Calculated properties

TASK on r²SCAN geometries gives the P63mc phase of GaN incorporating 1.2×10²¹ Ge atoms per cm³ in place of 2.78% of its N atoms (periodic array of neutral dopants, at the undoped r2SCAN lattice, no spin-orbit coupling) (remark: not checked against measurements; the valence band edge is ill-defined) a calculated mean energy of the lowest minority-spin impurity band in the gap (above the valence band edge) of 0.83 eV, a calculated bottom of the lowest minority-spin impurity band in the gap (above the valence band edge) of 0.77 eV, a calculated top of the lowest minority-spin impurity band in the gap (above the valence band edge) of 0.86 eV, an occupancy of the lowest minority-spin impurity band in the band gap of 100 %, a share on Ge of the lowest minority-spin impurity band in the gap of 30 % and a projection of the lowest minority-spin in-gap impurity band onto the atoms adjacent to Ge of 25 %.